{"formula": "La4Ni3Ga", "sg": "#25", "xc": "DFT (r2SCAN)", "energy of formation [eV/atom]": -0.34}
{"formula": "YPd4Pt", "sg": "#12", "xc": "DFT (r2SCAN)", "states at the Fermi level per eV per atom of its element (Y 4d)": 0.13, "states at the Fermi level per eV per atom of its element (Pd 4d)": 0.32, "states at the Fermi level per eV per atom of its element (Pt 5d)": 0.56}
{"formula": "Rb4CuHg3F12", "sg": "I4/mmm", "xc": "DFT (r2SCAN)", "calculated band gap with spin-orbit coupling [eV]": 1.12}
{"formula": "Li3NpO4", "sg": "#139", "xc": "hybrid DFT (HSE06)", "calculated least direct gap [eV]": 3.38}
{"formula": "BiTaF8", "sg": "#11", "xc": "r2SCAN+rVV10", "electron mass (at 2° from [101]) [m_e]": 4.5, "electron mass (along b) [m_e]": 15, "electron mass (at 9° from [10−1]) [m_e]": 22}
{"formula": "LaSc2O4", "sg": "Cmcm", "xc": "DFT (r2SCAN)", "field gradient Vzz (La) [×10²¹ V/m²]": 10.5, "field gradient's asymmetry (La)": 0.33, "quadrupole coupling size (La) [MHz]": 52.2, "highest NQR line (La) [MHz]": 11.1, "field gradient Vzz (Sc) [×10²¹ V/m²]": -2.50, "field gradient's asymmetry (Sc)": 0.53}
{"formula": "Ag3VTe4", "sg": "#31", "xc": "r2SCAN+rVV10", "field gradient Vzz (V) [×10²¹ V/m²]": 0.33, "field gradient's asymmetry (V)": 0.58, "quadrupole coupling size (V) [MHz]": 0.414, "highest NQR line (V) [MHz]": 0.086}
{"formula": "Tl3CuZn2F9", "sg": "C2/m", "xc": "r2SCAN shifted to the HSE06 gap", "refractive index at 589 nm (at 43° from a)": 1.78, "refractive index at 589 nm (along b)": 1.82, "refractive index at 589 nm (at 46° from c)": 1.83}